r²SCAN+rVV10 run on triclinic C10H13BrO4S (#2) finished: volume per atom = 9.7 Å^3/atom
r²SCAN+rVV10 run on triclinic C12H14N10O (#2) finished: hole effective mass mh* at 2° from the (100) normal = 11 m_0, hole effective mass mh* at 13° from [010] = 30 m_0, m* of holes at 17° from the normal to (001) = 38 m_0
r²SCAN run on MnNi5S (P4/mmm) finished: highest spin moment in any atom-centred sphere = 3.78 μB
HSE run on monoclinic Na6NiO4 (#9) finished: calculated minimum vertical gap between the valence and conduction bands = 2.37 eV
r²SCAN+U run on AgNiFeF6 (P-31c) finished: bulk modulus K = 56 GPa
r²SCAN run on tetragonal La2Ni4SnGe3 (#115) finished: imaginary dielectric function ε2 (interband only) at 3 eV = 10, imaginary dielectric function ε2 (interband only) at 5 eV = 8.9
HSE run on monoclinic PdTeO4 (#14) finished: calculated minimum vertical gap between the valence and conduction bands = 1.21 eV
r²SCAN run on cubic Hf6Cu7Zn16 (#225) finished: imaginary dielectric function ε2 (interband only) at 0.5 eV = 92, imaginary dielectric function ε2 (interband only) at 0.75 eV = 53, imaginary dielectric function ε2 (interband only) at 1 eV = 48, imaginary dielectric function ε2 (interband only) at 1.25 eV = 48, imaginary dielectric function ε2 (interband only) at 1.5 eV = 31, imaginary dielectric function ε2 (interband only) at 2 eV = 20